DFT results

| Formula | Space group | System | Theory | Remark | Result |
|---|---|---|---|---|---|
| diamond cubic silicon | Fd-3m, No. 227 | substitutional Ta, spin magnetic moments of 1 and 2 μB in charge states 0 and -1, respectively | HISS | such values missed their lab check | vertical emission energy if radiative (electron capture at charge 0) 0.36 eV; vertical photoionization energy (electron release from charge -1) 0.43 eV; vertical emission energy if radiative (hole capture at charge -1) 0.99 eV; vertical photoionization energy (hole release from charge 0) 1.06 eV |
| monoclinic hafnia | - | pair made of Zr at the Hf position and an interstitial H atom, overall spin moment 1 μB when the defect charge is 0, 0 μB when it is -1, metastable arrangement when it is 0 | HISS | one charge is never the lowest (negative U); the host also self-traps holes; such values missed their lab check | vertical emission energy if radiative (hole capture at charge -1) 1.38 eV; vertical photoionization energy (hole release from charge 0) 5.40 eV |
| 4H-silicon carbide | P6_3mc, No. 186 | Cl at the C position, at a hexagonal (h) C lattice site, total spin moment 0 μB in the +3 charge state and 1 μB in the +2 charge state, a metastable rather than ground state in the +3 charge state | DD-r2SCAN | such values missed their lab check | vertical emission energy if radiative (electron capture at charge +3) 1.18 eV; vertical photoionization energy (electron release from charge +2) 2.33 eV; vertical emission energy if radiative (hole capture at charge +2) 1.18 eV; vertical photoionization energy (hole release from charge +3) 2.32 eV |
| low quartz (silica) | - | interstitial C atom, spin magnetic moments of 1 and 0 μB in charge states +1 and 0, respectively | DD-r2SCAN | one charge is never the lowest (negative U); the same atoms are lower as another defect; such values missed their lab check | vertical emission energy if radiative (electron capture at charge +1) 4.93 eV; vertical photoionization energy (electron release from charge 0) 7.61 eV; vertical emission energy if radiative (hole capture at charge 0) 2.97 eV; vertical photoionization energy (hole release from charge +1) 5.65 eV |
| β-silicon nitride | P6_3/m, No. 176 | Al at the Si position, spin magnetic moments of 1 and 0 μB in charge states 0 and -1, respectively | HISS | such values missed their lab check | vertical emission energy if radiative (electron capture at charge 0) 4.54 eV; vertical photoionization energy (electron release from charge -1) 6.51 eV; vertical emission energy if radiative (hole capture at charge -1) 0.12 eV; vertical photoionization energy (hole release from charge 0) 2.08 eV |
| monoclinic ZrO2 | P21/c | Re on Zr's site, net spin 2 μB at charge -1 and 1 μB at charge -2, in a metastable form at charge -2 | DD-r2SCAN | one charge is never the lowest (negative U); a lower electronic state was found; the host also self-traps holes; such values missed their lab check | vertical emission energy if radiative (hole capture at charge -2) 4.10 eV |
| wurtzite gallium nitride | - | pair made of a Ga vacancy defect and an interstitial H atom, spin magnetic moments of 2 and 1 μB in charge states 0 and -1, respectively | r²SCAN | the spin is unsure; such energies were too low in their lab check | vertical emission energy if radiative (electron capture at charge 0) 1.15 eV; vertical photoionization energy (electron release from charge -1) 1.86 eV; vertical emission energy if radiative (hole capture at charge -1) 0.50 eV; vertical photoionization energy (hole release from charge 0) 1.21 eV |